formula  symmetry  case  functional  electronic DOS in a window of about ±0.2 eV centered on the Fermi energy [states/eV per atom]
Sn2SiGe2  R3m  at 2 GPa  rev-vdW-DF2  0.118